Calculated properties

- reaction CdF₂(g) + e⁻ → CdF⁺(g) + F⁻(g) + e⁻: B2GP-PLYP-D3(BJ)//ωB97X-D3(BJ) (remark: not checked against measurements) thermodynamic threshold energy at 0 K 10.08 eV
- pristine NiAl (110) facet, surface Ni atom (bonded to 6 Al and 3 Ni, and to S of the adsorbate; 0.1 Å above the adsorbate-free surface's top heavy atom) beside reacted SF6 (split into F3S (on Ni) and 3 × F (on Al)), surface coverage 1.08 nm⁻²: r2SCAN on r2SCAN+rVV10 geometries (remark: other products may be lower) ground-state Bader charge of Ni -1.28 e, Bader charge of Ni with the core hole (hole charge included) -0.70 e
- amorphous SiO₂ film surface with an areal OH density of 4.1/nm², (cyclopentadienyl)trimethoxohafnium adsorbed on a full inhibitor layer of (dimethylamino)trimethylsilane (bound by SiMe3(NMe2) + H* → SiC3H9* + C2H7N; 2.8 per nm²), less one molecule per cell,, 1.45 nm² supercell: rev-vdW-DF2//r2SCAN+rVV10 (remark: not checked against measurements; one patch of a glass that a learned potential made; the slab has a lower form) adsorption energy of the intact molecule, negative when bound -0.60 eV
- electron-impact cracking of HfF₂(OH)₂ gas to HfF(OH)₂⁺ + F + 2e⁻: r2SCAN-D4//ωB97X-D3(BJ) (remark: not checked against measurements) thermodynamic threshold energy at 0 K 13.83 eV
- non-crystalline In–Ga–Zn oxide with [In]:[Ga]:[Zn] = 1:1:2, O atom (bonded to 2 In and 2 Zn; 3.07 Å from the defect) at interstitial H (charge -1; as H on metal; nearest metals Zn at 1.7 Å, Zn at 1.7 Å, Zn at 2.7 Å, In at 2.9 Å and Zn at 3.0 Å): r2SCAN meta-GGA (remark: such values missed their lab check; a learned potential made the glass; usually not the lowest form at this charge) ¹⁷O quadrupole coupling constant (C_Q) -3.42 MHz, EFG asymmetry parameter η 0.62
- adlayer of COD on Ir(211), 1.09 nm² cell, cod: 1,5-cyclooctadiene: rev-vdW-DF2 work function at a coverage of 0.9 per nm² 4.45 eV, Δq_Bader per adsorbate (mean, negative for electron gain) at 0.9 nm⁻² -0.02 e, work function at a coverage of 1.8 per nm² 3.91 eV, Δq_Bader per adsorbate (mean, negative for electron gain) at 1.8 nm⁻² -0.12 e, work function at a coverage of 2.7 per nm² 4.00 eV, Δq_Bader per adsorbate (mean, negative for electron gain) at 2.7 nm⁻² -0.13 e
- InGaZnO₄ in a low-density amorphous state at 5.24 g/cm³, Zn atom (bonded to 4 O; 3.62 Å from the defect) at an O vacancy holding one H (charge +1; as H on metal; the missing O was bonded to 2 Ga and 1 Zn; nearest metals Ga at 1.8 Å, Zn at 2.0 Å, Ga at 2.7 Å, Zn at 3.1 Å and Zn at 3.6 Å): r2SCAN meta-GGA (remark: such values missed their lab check; a learned potential made the glass) ⁶⁷Zn quadrupolar coupling constant C_Q 32.8 MHz, EFG asymmetry parameter η 0.10
- the aqueous oxidation of the Ge-Si bond of Ge(SiH3)2(OH)-SiH3 (a cluster model of SiGe) by HO2⁻, 3 further explicit waters, etchant at 1 mol/L, multistep oxidation: ωB97M-V/SMD//B3LYP-D4 (remark: this method missed its lab check) ΔG of the reactant complex vs. separated reactants (25 °C) 11.1 kJ mol⁻¹, Gibbs energy of activation Δ‡G for TS1 measured from the isolated reactants (formation of the Si-O bond, 25 °C) 26.6 kJ mol⁻¹, Gibbs energy at 25 °C of intermediate 1 (bond not yet cleaved) with respect to the infinitely separated reactants 5.0 kJ mol⁻¹, free energy of the second transition state (Ge–Si bond breaking) relative to the isolated reactants at 25 °C 19.4 kJ mol⁻¹, free-energy change at 25 °C from the separated reactants to the second intermediate (in which the bond is broken and the site left vacant) -10.0 kJ mol⁻¹, Gibbs energy of the third transition state relative to the separated reactants (Ge-O forms and O-O breaks, 25 °C) 30.5 kJ/mol
- Sn adatom on free-standing monolayer 2H-MoTe₂: r2SCAN+rVV10 (remark: such values missed their lab check) (+/2+) charge transition level above the VBM -0.18 eV, (+/2+) charge transition level below the CBM 1.36 eV, ε(+2/+1) vs. vacuum -5.26 eV, (0/+) charge transition level above the VBM 0.45 eV, donor ionization energy (0/+) 0.72 eV, ε(+1/0) vs. vacuum -4.62 eV
- otherwise adsorbate-free Si(001)-2×1 at +1.5% in-plane strain, reaction SiH3* → SiH2* + H* (decomposition of an adsorbed fragment; the group's H moves to a surface Si atom that is three or more bonds from its site, and its Si atom bonds to a surface Si atom that is two bonds from its site) at the two atoms of one dimer (Si-SiH3 and Si-H), 2.44 nm² surface cell: HSE06-D3(BJ)//r2SCAN+rVV10 (remark: not checked against measurements; a bare dimer is flat rather than buckled in some state; on this stretched face a flat dimer may be lower) reaction energy ΔE -0.59 eV, reaction energy to the product, at the best site found -0.81 eV
- wurtzite Al₀.₇₅Sc₀.₂₅N with 8.33% Ga on the cation sublattice, (0001) film, -1% biaxial strain, one Al₃₂Sc₁₂Ga₄N₄₈ SQS: DFT-LDA (remark: not checked against measurements) stiffened longitudinal acoustic velocity along c 9.06 km s⁻¹
- polar orthorhombic Hf₀.₅Zr₀.₅O₂ (space group 29) with a cation-site Ce fraction of 6.25%, in-plane cell vectors of the polar phase's (001) plane scaled by -1% biaxial strain, own orientation of lowest energy, one special quasi-random Hf₁₅Zr₁₅Ce₂O₆₄ cell: r2SCAN+rVV10 effective coordination number of Ce 6.7, average bond distance of Ce to its bonded neighbors 2.255 Å, effective coordination number of Hf 6.8, average bond distance of Hf to its bonded neighbors 2.128 Å, effective coordination number of Zr 6.8, average bond distance of Zr to its bonded neighbors 2.140 Å